Simulation summary

Crystal; Symmetry; Functional; V/N [Å³ per atom]
Mg₈SiGe₃O₁₆; No. 6; rigid-ion Morse (force field); 11
IrGeSe; P21; r2SCAN; 18
Sc₃BiN; No. 166; HSE06; 18
Cd5Se3Te2; Imm2; SevenNet-l3i5+D3(BJ) (machine-learned potential); 31
LiCa₅Zn₅Sn; No. 44; AM05; 22
Ni₂SnSb; No. 57; r2SCAN; 17
Cd₂Pt₃Si; No. 166; PBEsol; 16
Fe6CoNi; P4/mmm; MACE-MPA-0 (machine-learned potential); 12